Simulation summary

- Ge2C3 in I-4m2: GFN1-xTB (tight binding) calculated VBM–CBM gap 1.87 eV